Calculated properties

According to GGA-PBEsol, a neutral B interstitial in Sr2Zn4GaSn3 in P-4m2 (30-atom cell) has a greatest distance moved by any host atom of 0.833 Å.